BaCa2Mg (P4mm) by PBEsol (remark: without LO-TO splitting) -> maximum zone-center phonon frequency (no LO-TO splitting) 188 cm⁻¹
Pt$_3$RhNb (No. 63) by PET-OMat-S (machine-learned potential) (remark: without LO-TO splitting) -> maximum zone-center phonon frequency (no LO-TO splitting) 209 cm⁻¹
Sn$_4$Pb$_2$S$_3$Se$_3$ (No. 10) by PBEsol (remark: without LO-TO splitting) -> maximum zone-center phonon frequency (no LO-TO splitting) 208 cm⁻¹
NiRh$_4$Ir$_4$ (No. 139) by PBEsol (remark: without LO-TO splitting) -> maximum zone-center phonon frequency (no LO-TO splitting) 227 cm⁻¹